DFT results

a free-standing (001) film of 6 cation layers cut from monoclinic (P21/c) Hf0.5Zr0.5O2, Hf and Zr in alternate planes, 2×1 cell, bare, doped with 2 In for Hf and 1 O vacancy per 53 Å² cell, dopants in the second cation layer at the face with the lower vacuum level before doping by r2SCAN+rVV10 (remark: not checked against measurements; includes a lasting rearrangement of the host) => mean change on doping in the bond vectors of cation layer 1 (counted from the face with the higher vacuum level before doping) 0.05 Å, mean change on doping in the bond vectors of cation layer 2 (counted from the face with the higher vacuum level before doping) 0.05 Å, mean change on doping in the bond vectors of cation layer 3 (counted from the face with the higher vacuum level before doping) 0.10 Å, mean change on doping in the bond vectors of cation layer 4 (counted from the face with the higher vacuum level before doping) 0.19 Å, mean change on doping in the bond vectors of cation layer 5 (counted from the face with the higher vacuum level before doping) 0.49 Å, mean change on doping in the bond vectors of cation layer 6 (counted from the face with the higher vacuum level before doping) 0.62 Å
freestanding (001)-oriented ZrO₂ thin film 6 cation layers thick, cut from the ferroelectric orthorhombic Pca2_1 phase, c as the polar axis, 1×2 supercell of area 53 Å², positive and negative faces capped with 2 OH⁻ and 2 H⁺ respectively, 1 Zr replaced by Ti in the cation layer nearest the negative face by r2SCAN+rVV10 (remark: not checked against measurements) => mean change on doping in the bond vectors of cation layer 1 (counted from the polarization's positive face) 0.00 Å, mean change on doping in the bond vectors of cation layer 2 (counted from the polarization's positive face) 0.00 Å, mean change on doping in the bond vectors of cation layer 3 (counted from the polarization's positive face) 0.00 Å, mean change on doping in the bond vectors of cation layer 4 (counted from the polarization's positive face) 0.01 Å, mean change on doping in the bond vectors of cation layer 5 (counted from the polarization's positive face) 0.05 Å, mean change on doping in the bond vectors of cation layer 6 (counted from the polarization's positive face) 0.12 Å
unsupported (1̄11) nanosheet comprising 6 cationic layers of m-ZrO₂ (P21/c), without passivation, 1 Hf_Zr per 44 Å² cell, dopants in the first subsurface cation plane by r2SCAN+rVV10 (remark: not checked against measurements) => mean change on doping in the bond vectors of cation layer 1 (counted from the face near the dopants) 0.01 Å, mean change on doping in the bond vectors of cation layer 2 (counted from the face near the dopants) 0.01 Å, mean change on doping in the bond vectors of cation layer 3 (counted from the face near the dopants) 0.01 Å, mean change on doping in the bond vectors of cation layer 4 (counted from the face near the dopants) 0.01 Å, mean change on doping in the bond vectors of cation layer 5 (counted from the face near the dopants) 0.01 Å, mean change on doping in the bond vectors of cation layer 6 (counted from the face near the dopants) 0.01 Å
a free-standing (0001) film of 7 cation layers cut from α (corundum, R-3c) Al2O3, indexed on a 4.8 × 4.8 × 13.0 Å cell, 2×2 cell, bare, doped with 1 Ga for Al per 78 Å² cell, dopants in the middle layers by r2SCAN+rVV10 (remark: not checked against measurements) => mean change on doping in the bond vectors of cation layer 1 (counted from the surface, mean of both faces) 0.00 Å, mean change on doping in the bond vectors of cation layer 2 (counted from the surface, mean of both faces) 0.01 Å, mean change on doping in the bond vectors of cation layer 3 (counted from the surface, mean of both faces) 0.01 Å, mean change on doping in the bond vectors of cation layer 4 (counted from the surface, mean of both faces) 0.02 Å
unsupported (001) nanosheet comprising 6 cationic layers of m-ZrO₂ (P21/c), 2×1 cell, bare, 1 Sr and 1 V_O per 54 Å² cell with Sr substituted for Zr, dopants in the outermost cation layer by r2SCAN+rVV10 (remark: not checked against measurements) => mean change on doping in the bond vectors of cation layer 1 (counted from the face near the dopants) 0.69 Å, mean change on doping in the bond vectors of cation layer 2 (counted from the face near the dopants) 0.29 Å, mean change on doping in the bond vectors of cation layer 3 (counted from the face near the dopants) 0.12 Å, mean change on doping in the bond vectors of cation layer 4 (counted from the face near the dopants) 0.06 Å, mean change on doping in the bond vectors of cation layer 5 (counted from the face near the dopants) 0.04 Å, mean change on doping in the bond vectors of cation layer 6 (counted from the face near the dopants) 0.03 Å
a free-standing (101) film of 6 cation layers cut from tetragonal (P42/nmc) Hf0.5Zr0.5O2, indexed on a 3.6 × 3.6 × 5.2 Å cell, Hf and Zr in alternate planes, 1×2 cell, bare, doped with 1 Si for Hf per 90 Å² cell, dopants in the middle layers by r2SCAN+rVV10 (remark: not checked against measurements) => mean change on doping in the bond vectors of cation layer 1 (counted from the face with the higher vacuum level before doping) 0.11 Å, mean change on doping in the bond vectors of cation layer 2 (counted from the face with the higher vacuum level before doping) 0.13 Å, mean change on doping in the bond vectors of cation layer 3 (counted from the face with the higher vacuum level before doping) 0.17 Å, mean change on doping in the bond vectors of cation layer 4 (counted from the face with the higher vacuum level before doping) 0.10 Å, mean change on doping in the bond vectors of cation layer 5 (counted from the face with the higher vacuum level before doping) 0.04 Å, mean change on doping in the bond vectors of cation layer 6 (counted from the face with the higher vacuum level before doping) 0.02 Å
a free-standing (010) film of 6 cation layers cut from polar orthorhombic (Pca21) ZrO2, polar axis c, 2×1 cell, bare, doped with 2 N for O and 1 O vacancy per 54 Å² cell, dopants in the second cation layer by r2SCAN+rVV10 (remark: not checked against measurements; the doped film is only metastable) => mean change on doping in the bond vectors of cation layer 1 (counted from the face near the dopants) 0.26 Å, mean change on doping in the bond vectors of cation layer 2 (counted from the face near the dopants) 0.51 Å, mean change on doping in the bond vectors of cation layer 3 (counted from the face near the dopants) 0.40 Å, mean change on doping in the bond vectors of cation layer 4 (counted from the face near the dopants) 0.31 Å, mean change on doping in the bond vectors of cation layer 5 (counted from the face near the dopants) 0.17 Å, mean change on doping in the bond vectors of cation layer 6 (counted from the face near the dopants) 0.05 Å
a free-standing (001) film of 6 cation layers cut from polar orthorhombic (Pca21) HfO2, polar axis c, 1×2 cell, with 2 × (OH⁻ added on the positive face and H⁺ added on the negative face), doped with 1 Si for Hf per 52 Å² cell, dopants in the outermost cation layer at the polarization's negative face by r2SCAN+rVV10 (remark: not checked against measurements; includes a lasting rearrangement of the host) => mean change on doping in the bond vectors of cation layer 1 (counted from the polarization's positive face) 0.00 Å, mean change on doping in the bond vectors of cation layer 2 (counted from the polarization's positive face) 0.01 Å, mean change on doping in the bond vectors of cation layer 3 (counted from the polarization's positive face) 0.02 Å, mean change on doping in the bond vectors of cation layer 4 (counted from the polarization's positive face) 0.06 Å, mean change on doping in the bond vectors of cation layer 5 (counted from the polarization's positive face) 0.31 Å, mean change on doping in the bond vectors of cation layer 6 (counted from the polarization's positive face) 0.66 Å
slab model of the tetragonal Hf₀.₅Zr₀.₅O₂ (101) surface (P42/nmc, free-standing, 6 cation layers), indexed on a 3.6 × 3.6 × 5.2 Å cell, Hf and Zr in alternate planes, bare, doped with 1 Ti for Hf per 45 Å² cell, dopants in the second cation layer by r2SCAN+rVV10 (remark: not checked against measurements) => mean change on doping in the bond vectors of cation layer 1 (counted from the face near the dopants) 0.27 Å, mean change on doping in the bond vectors of cation layer 2 (counted from the face near the dopants) 0.18 Å, mean change on doping in the bond vectors of cation layer 3 (counted from the face near the dopants) 0.09 Å, mean change on doping in the bond vectors of cation layer 4 (counted from the face near the dopants) 0.03 Å, mean change on doping in the bond vectors of cation layer 5 (counted from the face near the dopants) 0.01 Å, mean change on doping in the bond vectors of cation layer 6 (counted from the face near the dopants) 0.01 Å
unsupported (111) nanosheet comprising 6 cationic layers of m-ZrO₂ (P21/c), without passivation, 1 Ge_Zr per 49 Å² cell, dopants in the first subsurface cation plane by r2SCAN+rVV10 (remark: not checked against measurements) => mean change on doping in the bond vectors of cation layer 1 (counted from the face near the dopants) 0.17 Å, mean change on doping in the bond vectors of cation layer 2 (counted from the face near the dopants) 0.23 Å, mean change on doping in the bond vectors of cation layer 3 (counted from the face near the dopants) 0.10 Å, mean change on doping in the bond vectors of cation layer 4 (counted from the face near the dopants) 0.04 Å, mean change on doping in the bond vectors of cation layer 5 (counted from the face near the dopants) 0.02 Å, mean change on doping in the bond vectors of cation layer 6 (counted from the face near the dopants) 0.01 Å
freestanding (001)-oriented HfO₂ thin film 6 cation layers thick, cut from the ferroelectric orthorhombic Pca2_1 phase, polarization along the c axis, 1×2 cell, 2 added OH⁻ ions on the positive face and 2 added H⁺ ions on the negative face, 1 Al_Hf with 1 F_O in the 52 Å² cell, dopants in the outer cation layer of the negative polar surface by r2SCAN+rVV10 (remark: not checked against measurements) => mean change on doping in the bond vectors of cation layer 1 (counted from the polarization's positive face) 0.00 Å, mean change on doping in the bond vectors of cation layer 2 (counted from the polarization's positive face) 0.01 Å, mean change on doping in the bond vectors of cation layer 3 (counted from the polarization's positive face) 0.02 Å, mean change on doping in the bond vectors of cation layer 4 (counted from the polarization's positive face) 0.05 Å, mean change on doping in the bond vectors of cation layer 5 (counted from the polarization's positive face) 0.17 Å, mean change on doping in the bond vectors of cation layer 6 (counted from the polarization's positive face) 0.36 Å
freestanding (001)-oriented Hf₀.₅Zr₀.₅O₂ thin film 6 cation layers thick, cut from the ferroelectric orthorhombic Pca2_1 phase, polar c axis, alternate Hf and Zr layers, 1 × 2 in-plane cell, OH⁻/H⁺ passivation (2 of each, OH⁻ on the positive face, H⁺ on the negative face), 2 Lu-for-Hf substitution and 1 O vacancy per 53 Å² cell, dopants in the outermost cation plane at the negative face by r2SCAN+rVV10 (remark: not checked against measurements) => mean change on doping in the bond vectors of cation layer 1 (counted from the polarization's positive face) 0.01 Å, mean change on doping in the bond vectors of cation layer 2 (counted from the polarization's positive face) 0.01 Å, mean change on doping in the bond vectors of cation layer 3 (counted from the polarization's positive face) 0.02 Å, mean change on doping in the bond vectors of cation layer 4 (counted from the polarization's positive face) 0.06 Å, mean change on doping in the bond vectors of cation layer 5 (counted from the polarization's positive face) 0.25 Å, mean change on doping in the bond vectors of cation layer 6 (counted from the polarization's positive face) 0.46 Å
freestanding (100)-oriented Hf₀.₅Zr₀.₅O₂ thin film 6 cation layers thick, cut from the ferroelectric orthorhombic Pca2_1 phase, polar axis c, Hf and Zr in alternate planes, 1×2 cell, bare, doped with 1 La for Hf and 1 F for O per 51 Å² cell, dopants in the second cation layer at the face with the lower vacuum level before doping by r2SCAN+rVV10 (remark: not checked against measurements) => mean change on doping in the bond vectors of cation layer 1 (counted from the face with the higher vacuum level before doping) 0.01 Å, mean change on doping in the bond vectors of cation layer 2 (counted from the face with the higher vacuum level before doping) 0.01 Å, mean change on doping in the bond vectors of cation layer 3 (counted from the face with the higher vacuum level before doping) 0.03 Å, mean change on doping in the bond vectors of cation layer 4 (counted from the face with the higher vacuum level before doping) 0.10 Å, mean change on doping in the bond vectors of cation layer 5 (counted from the face with the higher vacuum level before doping) 0.32 Å, mean change on doping in the bond vectors of cation layer 6 (counted from the face with the higher vacuum level before doping) 0.57 Å
a free-standing (001) film of 6 cation layers cut from antipolar orthorhombic (Pbca) ZrO2, indexed on a 10.1 × 5.3 × 5.1 Å cell, bare, doped with 2 Al for Zr and 1 O vacancy per 53 Å² cell, dopants in the outermost cation layer by r2SCAN+rVV10 (remark: not checked against measurements) => mean change on doping in the bond vectors of cation layer 1 (counted from the face near the dopants) 0.54 Å, mean change on doping in the bond vectors of cation layer 2 (counted from the face near the dopants) 0.17 Å, mean change on doping in the bond vectors of cation layer 3 (counted from the face near the dopants) 0.08 Å, mean change on doping in the bond vectors of cation layer 4 (counted from the face near the dopants) 0.03 Å, mean change on doping in the bond vectors of cation layer 5 (counted from the face near the dopants) 0.01 Å, mean change on doping in the bond vectors of cation layer 6 (counted from the face near the dopants) 0.01 Å
unsupported (1̄11) nanosheet comprising 6 cationic layers of m-ZrO₂ (P21/c), with 2 H2O taken up on each face, doped with 1 La for Zr and 1 interstitial H per 44 Å² cell, dopants in the outermost cation layer by r2SCAN+rVV10 (remark: not checked against measurements) => mean change on doping in the bond vectors of cation layer 1 (counted from the face near the dopants) 0.32 Å, mean change on doping in the bond vectors of cation layer 2 (counted from the face near the dopants) 0.08 Å, mean change on doping in the bond vectors of cation layer 3 (counted from the face near the dopants) 0.04 Å, mean change on doping in the bond vectors of cation layer 4 (counted from the face near the dopants) 0.02 Å, mean change on doping in the bond vectors of cation layer 5 (counted from the face near the dopants) 0.01 Å, mean change on doping in the bond vectors of cation layer 6 (counted from the face near the dopants) 0.01 Å
slab model of the tetragonal HfO₂ (101) surface (P42/nmc, free-standing, 6 cation layers), indexed on a 3.6 × 3.6 × 5.2 Å cell, with 2 H2O taken up on each face, doped with 2 N for O and 1 O vacancy per 45 Å² cell, dopants in the outermost cation layer at the face with the lower vacuum level before doping by r2SCAN+rVV10 (remark: not checked against measurements; the doped film is only metastable; sensitive to the arrangement of H) => mean change on doping in the bond vectors of cation layer 1 (counted from the face with the higher vacuum level before doping) 0.02 Å, mean change on doping in the bond vectors of cation layer 2 (counted from the face with the higher vacuum level before doping) 0.11 Å, mean change on doping in the bond vectors of cation layer 3 (counted from the face with the higher vacuum level before doping) 0.30 Å, mean change on doping in the bond vectors of cation layer 4 (counted from the face with the higher vacuum level before doping) 0.46 Å, mean change on doping in the bond vectors of cation layer 5 (counted from the face with the higher vacuum level before doping) 0.57 Å, mean change on doping in the bond vectors of cation layer 6 (counted from the face with the higher vacuum level before doping) 0.72 Å